crystal  space group  theory  remark  result
Hf3SiO8  P-43m  DFT (r2SCAN)  signs depend on the cell's orientation  piezoelectric stress coefficient (e14) -1.57 C/m²
Ba3Te2O9  R-3c  DFT (r2SCAN)  -  highest phonon frequency 755 cm-1; highest longitudinal phonon frequency at gamma 755 cm-1; mean phonon frequency 321 cm-1; Debye temperature of the mean phonon frequency 616 K; widest phonon gap 68 cm-1; zero point energy 59.8 meV/atom